DFT results

TcSn4Ti15O40 [No. 2]; HSE; calculated band gap 2.70 eV